| Formula | Symmetry | Case | Theory | Remark | Defect formation energy [eV] |
|---|---|---|---|---|---|
| YGaAl2N4 | Pm | neutral N vacancy (next to 1 Al, 2 Ga and 1 Y), 32-atom cell, from the pure elements | r²SCAN+D3(BJ)-ATM | - | 3.27 |
| SnGeSi$_6$ | Pmm2 | neutral germanium vacancy, 32-atom simulation cell, with respect to the elemental phases | r2SCAN | - | 3.75 |
| ScTi$_2$InC | P4/mmm | neutral indium vacancy, 30-atom simulation cell, with respect to the elemental phases | r²SCAN+SOC | doubtful: it includes the strain energy of another functional's geometry | 4.16 |
| Cd$_2$Hg$_2$SSe$_3$ | P3m1 | neutral selenium vacancy (site 2 of 3), 32-atom simulation cell, with respect to the elemental phases | HSE06 | doubtful: it includes the strain energy of another functional's geometry | 2.19 |